DFT results

Compound	Symmetry	Case	Method	Formation energy with Fermi level at valence band top (charge +1) [eV]	Formation energy with Fermi level at valence band top (charge -1) [eV]
BaLaAuSeS2	Cmcm	interstitial H, in the growth that favours it most	r2SCAN+rVV10 with HSE06 band edges	0.23	3.17